When GB diffusion of Mg in the Σ5 (310)[001] symmetric tilt GB of fcc Rh is calculated with GGA-PBEsol (remark: the same calculation in r2SCAN missed its lab check; may depend on the cell's width), the [001] diffusion activation energy, migration plus any defect formation is 2.01 eV, the minimum activation energy over directions, referenced to bulk diffusion is -1.91 eV and the Qgb,min − Q_bulk + E_seg is -2.50 eV.